First-principles data

Calculations on interstitial N near the interface of SiO2 on Si3N4 (1.2 Å into the amorphous SiO2 from interface 1, bonded to 1 N at charge +3, bonded to 3 Si at charge -3, Fermi level at the VBM of amorphous Si3N4, against N2 molecules) with HISS (remark: one site in one model; its rebonding leaves an atom further out short of a bond; not converged with the cell's size; not checked against measurements) yield a formation energy of the +3 charge state of 1.62 eV and a formation energy of the +2 charge state of 0.97 eV.

With optB88-vdW//rev-vdW-DF2, we obtain for CH3O adsorbed on (111)-oriented rhodium after prior adsorption of 1.9 C₅H₅ groups per nm² (lateral cell area: 1.57 nm²) (remark: the same calculation in rev-vdW-DF2 missed its lab check on clean surfaces) a formation energy relative to CH4(g), H2O(g) and H2(g) of 0.90 eV.

With HSE06, we obtain for interstitial H near the interface of SiO2 on the polar faces of GaN (1.8 Å into the amorphous SiO2 from interface 1, the Ga face, (0001), of GaN against SiO2, bonded to 1 O at charge +1, bonded to 1 Si at charge -1, Fermi level at the VBM of GaN, against H2 molecules) (remark: one site in one model; its depth differs with its charge; not checked against measurements) a formation energy of the +1 charge state of -1.85 eV.

With r²SCAN, we obtain for Si_C near the 4H-SiC(1-100)/SiO2 interface (5.6 Å into the 4H-SiC from interface 2, at a site bonded to 4 Si, Fermi level at the VBM of 4H-SiC, against Si and graphite) (remark: one site in one model; not checked against measurements) a formation energy of the +2 charge state of 4.47 eV, a formation energy of the +1 charge state of 4.22 eV and a formation energy of the 0 charge state of 4.35 eV.

Calculations on CH3CH2O adsorbed on Ru(0001) precovered with 1.3 dmpd per nm² (1.59 nm² cell, dmpd: 2,4-dimethylpentadienyl) with RPBE//rev-vdW-DF2 (remark: the same calculation in rev-vdW-DF2 missed its lab check on clean surfaces) yield a formation energy relative to CH4(g), H2O(g) and H2(g) of 2.11 eV.

Calculations on SiH2CH3 adsorbed on an IrSi(011) slab (axes b < a < c), Si-terminated and precovered with 5.1 F per nm² (lateral cell area: 1.57 nm²) with RPBE//rev-vdW-DF2 (remark: the same calculation in rev-vdW-DF2 missed its lab check on clean surfaces) yield a formation energy relative to CH4(g), SiH4(g) and H2(g) of -0.55 eV and a change in E_ads with respect to the pristine surface (positive = less strongly bound) of 0.02 eV.

With HSE06, we obtain for interstitial O near the HfO2/Ge(001) interface (0.5 Å into the Ge from interface 1, the upper (001) face of Ge against HfO2, bonded to 2 Ge at charge +2, bonded to 1 Ge + 1 Hf at charge -2, Fermi level at the VBM of Ge, against O2 molecules) (remark: one site in one model; includes a wider rearrangement of the stack; not checked against measurements) a formation energy of the +2 charge state of -3.74 eV.

Calculations on atomic N adsorbed on Si-terminated tetragonal WSi2(112) precovered with 14.5 Si per nm² (1.24 nm² cell) with optB88-vdW//rev-vdW-DF2 (remark: the same calculation in rev-vdW-DF2 missed its lab check on clean surfaces; the search may have missed a lower arrangement of the layer) yield an E_form using NH3 gas and H2 gas as references of -0.97 eV and a change in E_ads with respect to the pristine surface (positive = less strongly bound) of -0.74 eV.

Calculations on CH2CHCH adsorbed on Al-terminated Ni2Al3(10-11) with rev-vdW-DF2 (remark: this method missed its lab check) yield an E_form using CH4 gas and H2 gas as references of 2.18 eV.

Calculations on CH3NC(CH3)NCH adsorbed on Co/Si-terminated CoSi2(110) with optB88-vdW//rev-vdW-DF2 (remark: the same calculation in rev-vdW-DF2 missed its lab check) yield a formation energy relative to CH4(g), NH3(g) and H2(g) of 3.37 eV.

Calculations on interstitial H near the a-Y2O3/a-SiO2 interface (3.8 Å inside a-Y2O3 from interface 1, coordinated by 1 O (q = +2) or 3 Y (q = -1), EF = EV of a-Y2O3, H2 molecule reference) with HISS (remark: one site in one model; its depth differs with its charge; not checked against measurements) yield a formation energy of the -1 charge state of 3.47 eV.

With HISS, we obtain for interstitial H near the GeO2/Ge(110) interface (1.8 Å into the amorphous GeO2 from interface 2, bonded to 1 O at charge +1, bonded to 1 O at charge -1, Fermi level at the VBM of Ge, against H2 molecules) (remark: one site in one model; its depth differs with its charge; not checked against measurements) a formation energy of the +1 charge state of -0.38 eV.

Calculations on H_i near the HfO2/GaN(0001) interface (4.6 Å on the HfO2 side of interface 2 (N-face GaN(000-1)/a-HfO2), bonded to 1 O at charge +1 and 3 Hf at charge -1, EF = VBM(GaN), reservoir: H2 molecules) with HISS (remark: one site in one model; not checked against measurements) yield a formation energy of the +1 charge state of -2.89 eV and a formation energy of the -1 charge state of 3.36 eV.

With rev-vdW-DF2, we obtain for the CH2C(O)CHC(O)O adsorbate on Pt(111) (remark: this method missed its lab check) a formation energy relative to CH4(g), H2O(g) and H2(g) of 5.65 eV.

Calculations on atomic H on Si-terminated PtSi(011) (b < a < c setting) with 10.1 Si per nm² preadsorbed (lateral cell area: 1.58 nm²) with RPBE//rev-vdW-DF2 (remark: the same calculation in rev-vdW-DF2 missed its lab check on clean surfaces) yield a H2(g)-referenced formation energy of -0.42 eV and a change in E_ads with respect to the pristine surface (positive = less strongly bound) of 0.17 eV.

With rev-vdW-DF2, we obtain for Ti(cyclo[CCHCHCHCH])Cp adsorbed on Si/Ti-terminated Ti5Si3(0001) (remark: this method missed its lab check; the program warned about an electronic state; an adsorbate's ring lies on the surface, and has nearly left its metal) an energy of formation from Ti(s), CH4(g) and H2(g) of 7.32 eV.